Simulation summary

Crystal  System  Functional  Length of the H-Si bond anchoring it to the surface prior to recoil [Å]  Bader charge on the kicked H atom before the kick [e]
Si(100)-(2×1), with one H on each dimer atom  recoil ejection of H from the surface, kick 50° from the outward normal at a random open azimuth to the H atom, which has 1 H-Si bond to the surface and is outermost, 1.18 nm² cell at 0 K  r2SCAN meta-GGA  1.49  -0.61